First-principles data

Ba3PdP4 (Immm, No. 71) was studied in r2SCAN+rVV10, where its product of resistivity and electron mean free path along the least favourable axis equals 385 ×10⁻¹⁶ Ω m².